otherwise H-covered Si(110), band of the antisymmetric Si-H stretch of SiH3 bonded to Si (one mode per cell) at the reacting site after the step Si2H6(g) → Si2H5* + H* (at two bonded surface atoms (bare Ge and bare Ge)), 1.3 nm² cell
functional: PBEsol
remark: the product may have lower forms
mean length of the bonds involved in the stretch: 1.498 Å

amorphous SiO2 surface model (OH coverage = 4.1 nm⁻²), band of the symmetric Si-O stretch of O bonded to C and Si (mixed with the skeletal bend at Si bonded to C and three O; one mode per cell) at the reacting site after the step O-H* + SiPh(OMe)3 → O-SiPh(OMe)2* + MeOH, cell covering 1.5 square nanometres
functional: PBEsol
remark: one small patch, and a learned potential made the glass; the product may have lower forms
mean length of the bonds involved in the stretch: 1.660 Å

β-Si3N4(0001) with no adsorbed species, band of the symmetric C-H stretch of CH2 bonded to C and N (one mode per cell) at the reacting site after the step Hf(NEtMe)4 → Hf(NEtMe)3* + NEtMe*, cell covering 1.5 square nanometres
functional: r2SCAN+rVV10
remark: the product may have lower forms
mean length of the bonds involved in the stretch: 1.109 Å
Cartesian interatomic force constant along the bond: 25.5 eV/Å²

hydroxyl-terminated monoclinic HfO2(-111) with 2.3 terminal and 2.3 bridged OH per nm², band of the O-H stretch of hydrogen-bonded OH bonded to two Hf (one mode per cell) at the reacting site after the step O-H* + HfCl4 → O-HfCl3* + HCl, cell covering 1.3 square nanometres
functional: rev-vdW-DF2
remark: the product may have lower forms
mean length of the bonds involved in the stretch: 1.016 Å